Calculated properties

Bi4SeS5 (C2/m), (001) facet, terminated by a half-occupied layer of S over S and Bi, from the bulk band edges by HSE06 => VBM depth below vacuum 6.19 eV
4M-YSeF, (100) facet, terminated by F over Y, from the bulk band edges by HSE06 => VBM depth below vacuum 6.20 eV
CaMnP2O7 (P-1), (110) facet, terminated by 2 O over Mn, from the bulk band edges by HSE06 => VBM depth below vacuum 7.68 eV
CuAlCOCl4 (P-1), (001) facet, terminated by Cl over Cl and CuAlCO, from the bulk band edges by HSE06 => VBM depth below vacuum 8.60 eV